TiW3N4(100) surface (space group #44), slab thickness = 7.1 Å by PBEsol => surface formation energy 2.67 J/m2
TaNb2Co9(0001) surface (space group #166), slab thickness = 18.5 Å by r2SCAN (remark: doubtful) => surface formation energy 2.08 J/m2